| Formula | Space group | System | experiment | Functional | Result |
|---|---|---|---|---|---|
| K2PbI2F2 | I4/mmm | - | - | DFT-HSE06 | calculated energy gap 3.92 eV |
| Cs3BiBr6 | P42/m | - | - | DFT-r2SCAN | ε_inf 3.27; lowest optical phonon frequency ω_opt(Γ) 20 cm⁻¹; maximum phonon frequency ω_max at Γ (with NAC) 161 cm⁻¹ |
| Li5Al6H5 | I4/mmm | - | - | r2SCAN+rVV10 | plasma frequency anisotropy (ωp,max − ωp,min) 8.45 eV |
| NiTe | P4/nmm | - | NiTe (NiAs type, P63/mmc): density 8.08 g/cm³ (powder, pycnometry); NiTe (P63/mmc): cohesive energy 660 kJ/mol (heats of formation) | r2SCAN+rVV10 | ρ 7.45 g/cm³; E_hull (compound itself excluded from the hull) 39 meV per atom; E_coh 3.88 eV/atom; electronic density of states at the Fermi level N(EF) 0.57 per eV per atom |
| C1b MnNiSb | - | - | saturation moment per atom 1.31 μB (cubic) | DFT-r2SCAN | total magnetic moment per atom 1.35 μB per atom |
| In2Ga4O9 | C2/m | - | - | DFT-r2SCAN | largest principal effective mass of holes 49.21 m_0; vertical energy spacing from the valence band edge to the next band below 0.12 eV; smallest splitting between the lowest and next conduction bands near the conduction band minimum 3.29 eV; minimum splitting between the top two valence bands near the VBM 0.05 eV; energy of the lowest opposite-spin conduction state above the conduction band minimum 0.00 eV; depth of the highest opposite-spin valence state below the valence band maximum 0.00 eV |
| LiClO4 | Pnma | - | - | DFT-r2SCAN | total magnetic moment per atom 0.00 μB per atom |
| HfTi3CN3 | Pm-3m | - | - | DFT-r2SCAN | total magnetic moment per atom 0.00 μB per atom |
| ZrNi2Zn | Fm-3m | - | - | PBEsol, harmonic | minimum PBEsol ω_opt at Γ (< 0 if imaginary) 129 cm⁻¹; GGA-PBEsol frequency of the top Gamma-point phonon excluding the LO shift 228 cm⁻¹; min ωph(q) over cell-doubling q (PBEsol, < 0 if imaginary) 52 cm⁻¹; PBEsol minimum phonon frequency ω_min (negative if imaginary, otherwise set to 0) 0 cm⁻¹; PBEsol highest phonon frequency ω_max 228 cm⁻¹; average phonon wavenumber in GGA-PBEsol 154 cm⁻¹ |
| HgSn(BO3)2 | R-3 | - | - | r2SCAN, averaged at 300 K | mean hole effective mass mh* 1.92 m_0 |
| RbPbCl3 | Cmcm | - | - | r2SCAN+rVV10 | ρ 4.27 g/cm³; E_hull (compound itself excluded from the hull) 21 meV per atom; E_coh 3.37 eV/atom |
| KBe2P2 | I4/mmm | - | - | DFT-PBEsol | electrical resistivity at 300 K 32.1 μΩ-cm |
| NdPt6B2 | P6/mmm | - | - | r2SCAN+rVV10, from the Fermi surface | mean intraband plasma frequency 5.50 eV |
| CaTaN2 | P63/mmc | wavelength: 555, thickness: 200 | - | PBEsol, for the best-conducting or the mean polarisation | energy ħω_pl of the lowest plasma resonance (highest-conductivity or mean polarisation) 1.81 eV |
| Pb2(CO3)I2 | P4/mbm | - | - | r2SCAN+rVV10 | average volume per atom 21.9 Å³ per atom |
| PbTiOF4 | C2 | - | - | r2SCAN+rVV10 | ρ 6.34 g/cm³; E_hull (compound itself excluded from the hull) 73 meV per atom; E_coh 5.20 eV/atom |